Calculated properties

amorphous phase of In-Ga-Zn-O with 2:3:1 cation stoichiometry, In atom (bonded to 6 O; 3.83 Å from the defect) at interstitial H (charge -1; as H on metal; nearest metals Ga at 1.7 Å, Zn at 1.8 Å, Ga at 2.7 Å, Ga at 3.1 Å and In at 3.2 Å) | r²SCAN (remark: not checked against measurements; a learned potential made the glass; usually not the lowest form at this charge; without the cell's charged background, about 0.2 eV higher per unit of positive charge; with the core hole its sign may differ) | initial-state In 1s core-level binding energy shift relative to the In average in the defect-free film: -0.17 eV | initial-state In 1s core-level binding energy shift relative to the same atom in the defect-free structure: 0.07 eV
Ge dangling bond back-bonded to three Ge atoms near the GeO$_{2}$/Ge(110) interface, depth in Ge = 0.9 Å, relative to interface 1 | HSE (remark: one site in one model; this method failed its lab check on Si and SiC) | vertical transition level relative to the Ge valence band maximum, q = 0 → -1: 0.61 eV | lattice relaxation energy following the vertical 0 → -1 transition: 0.50 eV | vertical transition level relative to the Ge valence band maximum, q = -1 → 0: -0.23 eV | lattice relaxation energy following the vertical -1 → 0 transition: 0.34 eV | mass-weighted distortion ΔQ (0/-1): 5.3 amu^½ Å
hydroxylated m-HfO$_{2}$($\bar{1}$11) surface (OH coverage: 2.3 nm⁻² terminal, 2.3 nm⁻² bridging), band of the antisymmetric Mo-O stretch of O bonded to Hf and Mo (2 modes per cell) at the reacting site before the step O-H* + O-MoO2Cl* → (O)2MoO2* + HCl (earlier: MoO2Cl2 binds at O-H and loses Cl as HCl), 1.3 nm² supercell | rev-vdW-DF2 (remark: such values missed their lab check in r2SCAN+rVV10; other bonds also changed, which the equation doesn't show) | harmonic freq. (intensity-weighted avg.): 799 cm-1
exchange reaction MoH(O)$_{2}$Cl(g) + SiH$_{4}$(g) → MoH$_{2}$(O)$_{2}$(g) + SiH$_{3}$Cl(g) | PBE0-D3(BJ)//ωB97X-D3(BJ) (remark: not checked against measurements) | ΔH of reaction at 298 K: 66.1 kJ mol⁻¹
decomposition of SiH$_{3}$SiH$_{2}$* to SiH$_{3}$* + SiH$_{2}$* on Si-terminated Mo$_{3}$Si(110) with an overlayer of 14.8 Si atoms nm⁻², 1.35 nm² surface supercell | rev-vdW-DF2 (remark: not checked against measurements; the surface itself rearranges; an adsorbed state may be short-lived; the layer has a lower arrangement that the search missed) | energy of reaction with all species adsorbed separately: -0.52 eV
ordered Mg$_{0.25}$Zn$_{0.75}$Se (P$\bar{4}$3m, No. 215), Hf substitutional on Mg (HfMg), chemically ordered alloy | r2SCAN with HSE06 band edges + a polaron self-interaction correction (remark: spin-orbit coupling matters here, and is left out; less sure for a partly filled d or f shell; the host's gap may be too narrow) | (2+/+) defect level above the top of the valence band: 1.79 eV | (2+/+) defect level below the bottom of the conduction band: 0.85 eV
OH-terminated α-Al$_{2}$O$_{3}$(0001) with terminal and bridging OH densities of 5.1 and 5.1 nm⁻², respectively, surface O atom (bonded to 3 Al; accepting an H bond from O; 2.3 Å below the adsorbate-free surface's top heavy atom) beside intact adsorbed acetic acid, adsorbed at an areal density of 0.73/nm² | r2SCAN on r2SCAN+rVV10 geometries (remark: a bond of the surface opens) | Q$_{Bader}$ of O (ground state): -1.63 e | QTAIM charge of O in the presence of the core hole, including the hole's charge: -0.94 e
wurtzite AlN (P63mc), Hf on Al's site next to Hf on Al's site, charge -1, spin 1/2, about Cs symmetry, nucleus: Al with 4 N at 1.83 to 1.91 Å, 3.01 Å from the atom with the most spin | HSE (remark: the isotropic part lacks core polarization) | principal ²⁷Al hyperfine coupling of smallest magnitude: 7.45 MHz | intermediate-magnitude principal component of A(²⁷Al): 8.48 MHz | largest-magnitude principal component of A(²⁷Al): 12.4 MHz
the aqueous cleavage of the Si-O bond of Si(OSi(OH)3)2(OH)-OSi(OH)3 (a cluster model of SiO2) by H3PO4, 3 further explicit waters, etchant at 1 mol/L, associative path | ωB97M-V/C-PCM//B3LYP-D4 (remark: this method missed its lab check) | complexation free energy at 25 °C (reactant complex minus separated reactants): 3.2 kJ mol⁻¹ | activation free energy from the separated reactants to the first transition state (Si–O bond formation) at 25 °C: 69.4 kJ mol⁻¹ | Gibbs free energy at 25 °C of adduct intermediate Int1 referenced to the infinitely separated reactants: 60.7 kJ mol⁻¹ | G(TS2) − G(separated reactants) for H transfer at 25 °C: 62.3 kJ mol⁻¹ | ΔG(separated reactants → adduct Int2) at 25 °C: 50.4 kJ mol⁻¹ | ΔG‡ for Si-O bond cleavage via TS3 measured from the separated reactants at 25 °C: 52.9 kJ mol⁻¹
2H-WS$_{2}$ (P6$_{3}$/mmc, No. 194), H interstitial next to a Nb substitutional on W ($\mathrm{H_{i}}$–$\mathrm{Nb_{W}}$), 2H polytype, at the measured lattice, charge 0, C2v symmetry, local vibrational mode: the 3rd highest of 5 | r²SCAN | harmonic vibrational frequency: 760 cm-1 | harmonic vibrational frequency of the deuterated defect (H → D): 551 cm-1
W-site Al paired with a neighbouring Se vacancy in free-standing ML 2H-WSe$_{2}$ | HSE (remark: a charge is only barely stable; such values missed their lab check) | (+/0) defect level above the top of the valence band: 0.14 eV | (+/0) defect level below the bottom of the conduction band: 1.94 eV | vacuum-aligned ε(+1/0): -5.34 eV
amorphous ternary oxide containing indium and gallium in a mole ratio of 1 to 2, Ga atom (bonded to 4 O; to 5 O without the defect; 2.58 Å from the defect) at an O vacancy (charge 0; the missing O was bonded to 1 In and 2 Ga; nearest metals Ga at 1.2 Å, In at 2.2 Å, Ga at 2.6 Å, Ga at 2.8 Å and Ga at 3.5 Å) | LAK on r2SCAN geometries (remark: such values missed their lab check; a learned potential made the glass) | ⁷¹Ga quadrupolar coupling constant C_Q: 28.9 MHz
Sn-doped AlN (P63mc, 2.78% of Al sites substituted, 1.3×10²¹ cm⁻³), neutral dopants on a regular lattice, r2SCAN cell of the dopant-free crystal, SOC off | TASK on r2SCAN geometries (remark: not checked against measurements) | calculated mean energy of the minority-spin Sn s level in the gap (above the valence band edge): 4.98 eV | calculated bottom of the minority-spin Sn s level in the gap (above the valence band edge): 4.77 eV | calculated top of the minority-spin Sn s level in the gap (above the valence band edge): 5.07 eV | filling of the minority-spin Sn s level in the gap: 0.0 % | share on Sn of the minority-spin Sn s level in the gap: 31 %
amorphous phase of In-Ga-Zn-O with 3:1:1 cation stoichiometry, In atom (bonded to 6 O; 3.67 Å from the defect) at an O vacancy with one H 2.7 Å away (charge -1; as H on metal; the missing O was bonded to 4 In; the metals nearest to the vacant site are In at 1.9 Å, In at 2.3 Å, In at 2.6 Å, In at 2.7 Å and In at 2.8 Å) | LAK on r2SCAN geometries (remark: such values missed their lab check, which had only other elements; a learned potential made the glass; it may ionize in a larger cell; metals trap two of the electrons, and in HSE06 such forms are almost never as stable as charge +1) | C_Q(¹¹⁵In): -212 MHz
Lu-doped polar orthorhombic Hf$_{0.5}$Zr$_{0.5}$O$_{2}$ (Pca2₁) with Lu on 6.25% of cation sites and charge-compensating vacancies on 1.56% of O sites, uniform cation-plane-crossing switching path through Pbcm (oxygen crosses), (111) film, ε$_{biax}$ = -2%, one quasirandom Hf$_{15}$Zr$_{15}$Lu$_{2}$O$_{63}$ cell | r2SCAN+rVV10 (remark: not checked against measurements) | ΔE$_{sw}$ (switching barrier): 138.2 meV per formula unit | relative energy of the reversed state (initial state = 0, dopants not redistributed): 9.3 meV per formula unit | spontaneous polarization P$_{s}$ (half the switched charge along c): 65.5 μC/cm2 | spontaneous polarization P$_{s}$ perpendicular to the film plane: 39.0 μC/cm2
amorphous phase of In-Ga-Zn-O with 1:4:1 cation stoichiometry, O atom (bonded to 1 In, 2 Ga and 1 Zn; 2.93 Å from the defect) at an O vacancy (charge 0; the missing O was bonded to 1 In, 1 Ga and 1 Zn; nearest metals Ga at 1.5 Å, In at 1.6 Å, Zn at 2.2 Å, Ga at 3.3 Å and Ga at 3.6 Å) | r²SCAN (remark: not checked against measurements; a learned potential made the glass; with the core hole its sign may differ) | initial-state O 1s core-level binding energy shift relative to the O average in the defect-free film: 0.85 eV | initial-state O 1s core-level binding energy shift relative to the same atom in the defect-free structure: 0.28 eV
cubic Sc2O3 (Ia-3), Rh on Sc's site, on the 8a site with 6 O neighbours at a mean 2.12 Å | r2SCAN with HSE06 band edges (remark: a further charge may be stable; the carriers may be the host's own; a charge may not be stable) | maximum stable charge state: 3 e
the reaction CHNH* → CH* + NH* on Si-terminated HfSi(210) (axes b < c < a) | rev-vdW-DF2 | r(C···N) of the scissile bond in the transition structure: 1.99 Å | absolute value of the transition-state imaginary frequency, frozen slab: 561 cm-1 | net Bader charge of the adsorbate at the transition state: -2.05 e | ΔE$_{ZPE}$‡ for the forward reaction: -0.11 eV
palladium silicide (Pd$_{2}$Si) (P$\bar{6}$2m, No. 189), Ir impurity, chemical-potential range limited by precipitation of the pure elements or by vacancies forming spontaneously, without other compounds as competing phases | PBEsol on r2SCAN geometries (remark: the same calculation in r2SCAN missed its lab check) | activation energy for Pd-vacancy-mediated diffusion at equilibrium under Pd-rich conditions, referenced to the most stable site: 3.07 eV | equilibrium activation energy Q for diffusion via Pd vacancies in the Si-rich limit, measured from its lowest-energy site: 1.93 eV
galena (PbS) (Fm-3m), interstitial Mo | HSE (remark: a lower state may be missing; a further charge may be stable; this method missed its lab check) | maximum stable charge state: 4 e | lowest stable charge state: 0.00 e
monoclinic ZrO$_{2}$, Sr substitutional on Zr next to a Cl substitutional on O (SrZr–ClO), charge -2, spin 1/2, on the O site with 3 Zr at a mean 2.09 Å, about C1 symmetry, nucleus: O with 4 Zr at 2.14 to 2.30 Å, 3.75 Å from the atom with the most spin | HSE | smallest-magnitude principal value of the ¹⁷O hyperfine tensor: 1.35 MHz | principal component of A(¹⁷O) with the second-largest magnitude: 1.51 MHz | oxygen-17 hyperfine interaction tensor eigenvalue farthest from zero: -5.21 MHz | core-polarization contribution to the ¹⁷O isotropic hyperfine coupling constant: 1.42 MHz
HfZrO4 (Pc), Y on Zr's site next to Y on Zr's site, an ordered alloy, in its lowest form at each charge | DD-r2SCAN (remark: the pair may not be bound; not checked against measurements) | lowest of the three principal elastic dipole components, charge -2, Fermi level pinned to the VBM (positive = lattice dilation): 12.7 eV | P$_{2}$ (principal elastic dipole components ordered P$_{1}$ ≤ P$_{2}$ ≤ P$_{3}$, positive = expansive), q = -2, E$_{F}$ = E$_{VBM}$: 23.4 eV | elastic dipole tensor, max. principal value (q = -2, E$_{F}$ at VBM, > 0 for expansion): 24.7 eV
O vacancy complexed with 2 F near the Al$_{2}$O$_{3}$/As-terminated GaAs(001) heterointerface, in amorphous Al$_{2}$O$_{3}$, 1.8 Å from interface 1, where the upper (001) face of GaAs, terminated by As, meets Al$_{2}$O$_{3}$ | HSE (remark: one site in one model; not checked against measurements) | ΔE$_{rxn}$ for passivation at E$_{F}$ = (E$_{C}$ + E$_{V}$)/2 of GaAs (molecular F$_{2}$ reservoir, negative = exothermic): -9.71 eV | passivation reaction energy (negative if exothermic) from 2 HF, releasing H2 (Fermi level at mid-gap of GaAs): -3.90 eV
O vacancy near the a-Al$_{2}$O$_{3}$/ZnO(11$\bar{2}$0) interface, 5.5 Å into the ZnO from interface 1, total charge +2, reaction: H in the O vacancy + H on a nearby anion → the vacancy + H2 | r²SCAN (remark: one path at one site in one model; not checked against measurements) | reverse reaction barrier: 0.41 eV